Crystal, Symmetry, Case, Functional, Average distance from each atom to its closest neighbor [Å], Film thickness t from the outermost nuclear positions [Å], Minimum nearest-neighbour distance [Å]
(11-20)-oriented trigonal ordered Ga0.5Al0.5As0.5Sb0.5 surface, P3m1, 6.2 Å film, LDA, 2.468, 4.787, 2.401